[MACE-MPA-0 (machine-learned potential)] K₂TaI₆ (Fm3̄m, cubic) (remark: without LO-TO splitting): highest phonon wavenumber at q = 0 (without LO–TO splitting) = 150 cm^-1